{"compound": "tetragonal InAg3", "space_group": "I4/mmm", "method": "SevenNet-0 (machine-learned potential)", "remark": "doubtful", "energy of mixing from In and Ag in the I4/mmm structure [meV/atom]": -53.97}